According to LAK on r2SCAN geometries, ZnO:Ti (P63mc, [Ti] = 2.6×10²¹ cm⁻³, 6.25% of Zn sites) (neutral dopants on a regular lattice, r2SCAN cell of the dopant-free crystal, SOC off) (remark: not checked against measurements; dopant states pin the Fermi level, so the carrier count is an estimate) has a mean energy of the lowest majority-spin Ti d level in the conduction band (above the valence band edge) of 3.13 eV, a bottom of the lowest majority-spin Ti d level in the conduction band (above the valence band edge) of 2.94 eV, a top of the lowest majority-spin Ti d level in the conduction band (above the valence band edge) of 3.24 eV, a filling of the lowest majority-spin Ti d level in the conduction band of 49 % and a share on Ti of the lowest majority-spin Ti d level in the conduction band of 83 %.
At the r2SCAN+rVV10 level, a slab model of the orthorhombic Pca21 ZrO₂ (101) surface (free-standing, 8 cation layers) (polar direction c, strained +3% along both in-plane directions, compensating ions added per 39 Å² cell: 1 OH⁻ on the positive side, 1 H⁺ on the negative side) (remark: not checked against measurements) shows a mean cation Bader charge in cation layer 1 (counted from the polarization's positive face) of 2.64 e, a mean cation Bader charge in cation layer 2 (counted from the polarization's positive face) of 2.65 e, a mean cation Bader charge in cation layer 3 (counted from the polarization's positive face) of 2.68 e, a mean cation Bader charge in cation layer 4 (counted from the polarization's positive face) of 2.68 e, a mean cation Bader charge in cation layer 5 (counted from the polarization's positive face) of 2.68 e and a mean cation Bader charge in cation layer 6 (counted from the polarization's positive face) of 2.68 e.